DFT results

Formula; Space group; Functional; Cell volume per atom [Å3/atom]
Zn2WO4(SeO3); P2_1; HSE06; 15
TlBi2O6; P42/mnm; HSE06; 14